DFT results

Calculations on Cl9LiRb3Sc2 (space group P-3m1, no. 164) with r2SCAN+rVV10 yield a states at the Fermi level per eV per atom of its element (Sc 3d) of 1.96 and a states at the Fermi level per eV per atom of its element (Cl 3p) of 0.033.